Simulation summary

F-modified (100) Si (2×1 reconstruction, starting termination of one H per dimer atom, 1.7 F-for-H substitutions per nm²), recoil ejection of SiF from the surface, 8.683 eV of recoil energy imparted along the outward normal to the entire SiF moiety, attached via 3 Si–Si bonds with its Si lying 1.51 Å beneath the topmost atom, 1.18 nm² simulation cell, 0 K, single run
functional: r2SCAN molecular dynamics
upward displacement of the SiF after 101.8 fs: 3.52 Å
upward displacement of the SiF after 128.8 fs: 4.02 Å